DFT results

| Formula | Space group | System | Method | Remark | Result |
|---|---|---|---|---|---|
| a free-standing (101) film of 6 cation layers cut from tetragonal (P42/nmc) HfO2 | - | indexed on a 3.6 × 3.6 × 5.2 Å cell, bare, doped with 1 Y for Hf and 1 interstitial H per 45 Å² cell, dopants in the middle layers | one-shot HSE06 on r2SCAN+rVV10 orbitals and geometries | not checked against measurements; the doped film is only metastable | solution energy (taking up bixbyite Y2O3 and H2O and giving off monoclinic HfO2) 0.459 eV per Y |
| amorphous InGaZnO4 of low density (5.24 g/cm³) | - | O atom (bonded to 1 Ga and 2 Zn; to 1 In, 1 Ga and 1 Zn without the defect; 3.29 Å from the defect) at an O vacancy holding one H (charge -1; as H on metal; the missing O was bonded to 1 In, 1 Ga and 1 Zn; nearest metals In at 1.5 Å, Ga at 1.7 Å, Zn at 1.9 Å, Zn at 3.4 Å and Zn at 3.4 Å) | r2SCAN | such values missed their lab check; a learned potential made the glass; metals trap two of the electrons, and in HSE06 such forms are almost never as stable as charge +1 | C_Q (e²qQ/h) of ¹⁷O -4.27 MHz; electric field gradient asymmetry parameter 0.57 |
| 4H-SiC | - | Zr substitutional on Si, 4H structure, k site of the Si sublattice, charge-neutral defect | r2SCAN | - | Zr self-force constant along the softest principal axis 22.5 eV/Å²; middle eigenvalue of the on-site force-constant matrix of Zr 27.4 eV/Å²; on-site IFC of Zr (stiffest axis) 27.4 eV/Å² |
| gas-phase reaction La(OiPr)3 → La(OiPr)2 + OiPr | - | - | PBE0-D3(BJ) | not checked against measurements | ΔH_diss(298 K) of the bond 434.3 kJ/mol; entropy change of the reaction at 298 K and 1 bar 173 J/(mol K) |
| aqueous reaction in which water splits the Si-O bond of Si(OH)3-OPO(OH)2 (a molecular model of phosphosilicate glass) | - | 3 additional explicit water molecules, pure water, associative mechanism | ωB97M-V/SMD//B3LYP-D4 | this method missed its lab check; the change with temperature is unreliable | activation free energy at 80 °C (largest rise from the reactants or any earlier minimum) 47.7 kJ/mol; base-10 logarithm of the per-bond Eyring rate (s⁻¹) in neat water at 80 °C 5.8; activation free energy at 160 °C (largest rise from the reactants or any earlier minimum) 54.4 kJ/mol; base-10 logarithm of the per-bond Eyring rate (s⁻¹) in neat water at 160 °C 6.4 |
| [MnCl3(OH)]²⁻ dianion in the aqueous phase | - | tetrahedral, sextet | ωB97M-V/SMD//B3LYP-D4 with no outer waters | - | Mn IAO atomic charge 1.28 e; IAO charge per coordinated Cl (avg.) -0.82 e; q_IAO(OH ligand) -0.81 e; IAO partial charge of the most positively charged hydrogen atom 0.365 e; spin density condensed to the manganese atom 4.74 |
| orthorhombic (oIII, Pca2_1) Hf0.5Zr0.5O2 with 3.12% of its oxygen sites left vacant without charge compensation | - | (111) growth plane, +2% biaxial strain, disorder represented by a single quasi-random Hf16Zr16O62 supercell | r2SCAN+rVV10 | not checked against measurements | unit-cell parameter a 5.296 Å; cell length b 5.086 Å; cell length c 5.077 Å |
| a shorted capacitor of tetragonal (P4mm) PbZr0.5Ti0.5O3 (001) between NbO2-ended SrNbO3(001) electrodes | - | 17 cation planes thick, ending in PbO, ordered alloy, cubic perovskite SrNbO3 strained to fit the film, abrupt single-domain model | spin-polarized r2SCAN+rVV10 on geometries relaxed without spin | the same calculation in HSE06 missed its lab check; sensitive to spin; carriers spilled into the film in r2SCAN+rVV10, so barriers and fields reflect a pinned band edge, not the interface | electron barrier Φ_e at the interface with negative bound polarization charge 0.07 eV; Schottky barrier for electrons Φ_Bn (P toward the contact) -0.28 eV; φ_Bp at the interface where P points from the electrode into the film 2.74 eV; hole injection barrier at the electrode to which the polarization points 3.09 eV |
| a-In-Zn-O (In:Zn = 5:1) containing an O_i defect | - | site forming a peroxide in charge state 0, one O bonded to Zn (1.95 Å) and In (2.36 Å), the other to Zn (2.12 Å) and In (2.15 Å), Fermi level at the CBM, relative to ½O2 | HISS | a learned potential made the glass; not checked against measurements, and a related check on crystals missed; one site in one model | charged-state formation energy (q = 0) 0.36 eV; charged-state formation energy (q = -2) -0.98 eV |
| cyclo[C(CH2)CHCHCHCH] adsorbed on Sc/Si-terminated ScSi(010) (axes c < a < b) | - | - | detailed balance with unit sticking on rev-vdW-DF2 | this method missed its lab check on binding energies | log10(k_des/s⁻¹) at 200 °C -15.3; log10(k_des/s⁻¹) at 300 °C -9.6; log10(k_des/s⁻¹) at 400 °C -5.6 |
| amorphous In-Ga-Zn oxide (In:Ga:Zn = 3:1:2) | - | O atom (bonded to 2 In and 2 Zn at 1.92 to 2.19 Å), defect-free, quenched sample 5 | HSE06 on r2SCAN geometries | such values missed their lab check; a learned potential made the glass | C_Q (e²qQ/h) of ¹⁷O -2.88 MHz |
| baddeleyite-type HfO2 | - | complex formed by a Zr substitutional on Hf and H in an interstitial position, charge +1, C1 symmetry, local vibrational mode: the 2nd highest of 2, a bend or wag of H across its bond to O | PBEsol at r2SCAN's lattice | - | harmonic vibrational frequency 926 cm-1 |
| breaking of the Si-N bond by F⁻(aq) in silicon nitride modeled as the cluster Si(NH2)F2-NH2 | - | plus 3 explicit H2O, etchant conc. 1 M, proceeding associatively | DLPNO-CCSD(T)/CBS//B3LYP-D4 plus ωB97M-V/SMD solvation | this method missed its lab check | ΔG(separated reactants → reactant complex) at 25 °C 45.1 kJ/mol; free energy of the Si–O bond-forming transition state TS1 relative to the isolated reactants at 25 °C 46.8 kJ/mol; Gibbs energy change from the separated reactants to the first intermediate (adduct) at 25 °C 41.7 kJ/mol; ΔG(separated reactants → TS2) at 25 °C with 2 H transfers in TS2 61.5 kJ/mol; G_rel of intermediate 2 (adduct, 25 °C, reference: reactants at infinite separation) 33.2 kJ/mol; Gibbs free energy of the third intermediate (adduct) relative to the separated reactants at 25 °C -7.6 kJ/mol |
| Ta3Ni2Si | #227 | DFT-r2SCAN optimised crystal structure | LAK + Boltzmann transport with a constant mean free path | the same calculation in r2SCAN missed its lab check; the mean Hall coefficient's sign depends on the scattering that is assumed | normal Hall coefficient at 295 K (low field, negative for n-type conduction) -7.66 ×10⁻¹⁰ m³/C |
| dissociation of adsorbed OC(O)C(O)O into adsorbed OC(O)CO and O on Cu(111) | - | - | rev-vdW-DF2 | this method missed its lab check | intrinsic activation energy of the surface step, from the adsorbed reactant 1.22 eV |
| free-standing ZrO2 slab (parent phase: polar orthorhombic Pca21, orientation: (111), cation layers: 8) | - | c as the polar axis, unpassivated | r2SCAN+rVV10 | not checked against measurements | layer-averaged bond length for cation layer 1 (layer 1 at the positive polar face) 2.111 Å; layer-averaged bond length for cation layer 2 (layer 1 at the positive polar face) 2.139 Å; layer-averaged bond length for cation layer 3 (layer 1 at the positive polar face) 2.141 Å; layer-averaged bond length for cation layer 4 (layer 1 at the positive polar face) 2.139 Å; layer-averaged bond length for cation layer 5 (layer 1 at the positive polar face) 2.138 Å; layer-averaged bond length for cation layer 6 (layer 1 at the positive polar face) 2.137 Å |